InGa4Al3N8 in Cm, neutral N vacancy (site 2 of 8), 32-atom cell, from the pure elements | DFT (r2SCAN) | formation enthalpy 5.6 eV
LaYPS in No. 160, neutral Y vacancy defect, 52 atoms per supercell, pure elements as reference | r²SCAN+SOC (remark: doubtful: it includes the strain energy of another functional's geometry) | formation enthalpy 3.8 eV